RPBE on rescaled PBEsol geometries run on cubic Rh (Fm-3m, No. 225), densely packed step exposing a triangular microfacet (step B) on the (111) facet, no reconstruction, monolayer-high (remark: not checked against measurements; not resolved from the numerical error) finished: step-step interaction coefficient A (energy per unit length A/w², terrace width w) = 146 meV Å
PBEsol run on CoSi2, open step along [11-2] on the (111) surface, fluorite structure, unreconstructed, one layer high (remark: not checked against measurements; not resolved from the numerical error) finished: step-step interaction coefficient A (energy per unit length A/w², terrace width w) = 411 meV Å
RPBE on rescaled PBEsol geometries run on Cu (Fm-3m), A step (close-packed, with a square microfacet) on the (111) surface, unreconstructed, one layer high (remark: not checked against measurements; not resolved from the numerical error) finished: step-step interaction coefficient A (energy per unit length A/w², terrace width w) = -1 meV Å